Calculated properties

We ran DFT-LDA on BP (P6<sub>3</sub>/mmc) and found that its highest zone-center phonon frequency of the computed cell is 972.9 cm⁻¹.
When ThCs<sub>2</sub>Br<sub>6</sub> (P-3m1) is calculated with r²SCAN, the highest zone-center phonon frequency of the computed cell is 186.8 cm⁻¹.
We ran HSE on ZnBa<sub>2</sub>P<sub>2</sub> (Ibam) and found that its highest zone-center phonon frequency of the computed cell is 273.1 cm⁻¹.
We ran PET-OMat-S (machine-learned potential) on AgIrSc<sub>2</sub> (Immm) and found that its highest zone-center phonon frequency of the computed cell is 262.8 cm⁻¹.
When AlGa<sub>5</sub>NP<sub>5</sub> (Cm) is calculated with r²SCAN, the highest zone-center phonon frequency of the computed cell is 542.5 cm⁻¹.
When Ca3MgAsSe2Cl (Immm) is calculated with HSE, the highest zone-center phonon frequency of the computed cell is 236.1 cm⁻¹ and the formation energy referenced to the I4/mmm phases of Ca<sub>4</sub>AsSe<sub>2</sub>Cl and Mg<sub>4</sub>AsSe<sub>2</sub>Cl is 34.17 meV atom⁻¹.
When ThK<sub>2</sub>IBr<sub>5</sub> (Cm) is calculated with HSE06+D3(BJ), the highest zone-center phonon frequency of the computed cell is 180.8 cm⁻¹ and the formation energy referenced to the P-31m phases of K<sub>2</sub>ThI<sub>6</sub> and K<sub>2</sub>ThBr<sub>6</sub> is 0.736 meV atom⁻¹.
When Ag<sub>2</sub>CuLu<sub>3</sub>O<sub>6</sub> (C2/m) is calculated with HSE, the highest zone-center phonon frequency of the computed cell is 638.5 cm⁻¹ and the formation energy referenced to the R-3m phases of LuCuO<sub>2</sub> and LuAgO<sub>2</sub> is 13.59 meV atom⁻¹.
We ran r²SCAN on Ba<sub>4</sub>TeSeH<sub>4</sub> (Cmmm) and found that its highest zone-center phonon frequency of the computed cell is 892.9 cm⁻¹ and its formation energy referenced to the I4/mmm phases of Ba<sub>2</sub>TeH<sub>2</sub> and Ba<sub>2</sub>SeH<sub>2</sub> is 10.94 meV atom⁻¹.
When AlB<sub>2</sub>As<sub>2</sub>Sb (P3m1) is calculated with r²SCAN, the highest zone-center phonon frequency of the computed cell is 625.7 cm⁻¹.
We ran r²SCAN on Cu2FeI4 (I-42m) and found that its highest zone-center phonon frequency of the computed cell is 203.1 cm⁻¹ and its maximum local spin moment is 3.454 μ_B.
We ran PET-OMat-S (machine-learned potential) on PbCs<sub>2</sub>ClI<sub>2</sub>Br<sub>3</sub> (Fmm2) and found that its highest zone-center phonon frequency of the computed cell is 208.8 cm⁻¹.
We ran PET-MAD-S 1.6 (machine-learned potential) on BaAs<sub>3</sub> (P2<sub>1</sub>/c) and found that its highest zone-center phonon frequency of the computed cell is 249.7 cm⁻¹.
We ran HSE on CaSr<sub>3</sub>S<sub>2</sub>O<sub>2</sub> (P4/mmm) and found that its highest zone-center phonon frequency of the computed cell is 326.0 cm⁻¹.
We ran SevenNet-0+D3(BJ) (machine-learned potential) on HgCd₂SeTeS (C2) and found that its highest zone-center phonon frequency of the computed cell is 246.3 cm⁻¹ and its formation energy referenced to the Imm2 phases of Cd<sub>2</sub>HgSeTe<sub>2</sub> and Cd<sub>2</sub>HgSeS<sub>2</sub> is 2.999 meV atom⁻¹.
When SnPb<sub>3</sub>Se<sub>4</sub> (C2/m) is calculated with GGA-PBEsol, the highest zone-center phonon frequency of the computed cell is 143.0 cm⁻¹.
When BaSiClF5 (I4mm) is calculated with GGA-PBEsol, the highest zone-center phonon frequency of the computed cell is 712.9 cm⁻¹.
When Zr<sub>2</sub>HfSe<sub>6</sub> (P-31m) is calculated with BEEF-vdW, the highest zone-center phonon frequency of the computed cell is 231.3 cm⁻¹.
We ran r²SCAN on La2O2S (Pnnm) and found that its highest zone-center phonon frequency of the computed cell is 562.1 cm⁻¹.
When Ga<sub>2</sub>Ti (Cmmm) is calculated with PET-OMat-S (machine-learned potential) (remark: doubtful: the cells may differ in a second way, such as a distortion that only some of them made, so their differences needn't come from the stated change), the highest zone-center phonon frequency of the computed cell is 233.6 cm⁻¹.
We ran PET-MAD-S 1.6 (machine-learned potential) on LaPt2ZnAg (F222) and found that its highest zone-center phonon frequency of the computed cell is 181.7 cm⁻¹ and its formation energy referenced to the I4/mmm phases of LaPt<sub>2</sub>Zn<sub>2</sub> and LaPt<sub>2</sub>Ag<sub>2</sub> is 27.9 meV atom⁻¹.
When Sn<sub>2</sub>Ag<sub>3</sub>CuY<sub>4</sub> (Cm) is calculated with SevenNet-0 (machine-learned potential), the highest zone-center phonon frequency of the computed cell is 169.3 cm⁻¹.
When Cu<sub>4</sub>LiNa<sub>3</sub>S<sub>4</sub> (C2/m) is calculated with HSE, the highest zone-center phonon frequency of the computed cell is 337.2 cm⁻¹ and the formation energy referenced to the P63/mmc phases of NaCuS and LiCuS is 8.172 meV atom⁻¹.
When HfCa<sub>4</sub>Ba<sub>2</sub>O<sub>8</sub> (I4/mmm) is calculated with r²SCAN, the highest zone-center phonon frequency of the computed cell is 597.5 cm⁻¹.
We ran r2SCAN+D3(BJ) on IrRh2P3I5Cl (Cm) and found that its highest zone-center phonon frequency of the computed cell is 476.1 cm⁻¹ and its formation energy referenced to the P31m phases of Rh<sub>3</sub>P<sub>3</sub>I<sub>5</sub>Cl and Ir<sub>3</sub>P<sub>3</sub>I<sub>5</sub>Cl is -2.260 meV atom⁻¹.
We ran r²SCAN on SrBaSeSO<sub>8</sub> (P3m1) and found that its highest zone-center phonon frequency of the computed cell is 1161 cm⁻¹.
When Ag<sub>2</sub>ScLaF<sub>8</sub> (I4/mmm) is calculated with r²SCAN, the highest zone-center phonon frequency of the computed cell is 456.9 cm⁻¹.
When Cu3Au-type Ir<sub>3</sub>Hf is calculated with r²SCAN, the highest zone-center phonon frequency of the computed cell is 193.0 cm⁻¹, the polycrystalline Poisson's ratio ν (Hill average) is 0.265, the longitudinal acoustic velocity (polycrystalline average) is 5.088 km/s, the speed of sound (shear waves, polycrystal) is 2.877 km/s and the Debye temperature derived from elastic moduli is 383.6 K.
When Fe<sub>2</sub>MgO<sub>3</sub> (C2/m) is calculated with PET-OMat-S (machine-learned potential) (remark: not the ground state; doubtful), the highest zone-center phonon frequency of the computed cell is 512.5 cm⁻¹.
We ran r²SCAN on AgAuSrSnCl6 (R3) and found that its highest zone-center phonon frequency of the computed cell is 237.4 cm⁻¹.
We ran SevenNet-0 (machine-learned potential) on SnAuMn<sub>3</sub>Mg (R3m) (remark: not the ground state; doubtful: it relaxed to a cell whose proportions differ from the given one's by over 8%) and found that its highest zone-center phonon frequency of the computed cell is 251.3 cm⁻¹ and its formation energy referenced to the F-43m phases of MgMn<sub>4</sub>Sn and MgAu<sub>4</sub>Sn is 67.32 meV atom⁻¹.
We ran GGA-PBEsol on KIn2Br3 (Immm) and found that its highest zone-center phonon frequency of the computed cell is 124.0 cm⁻¹.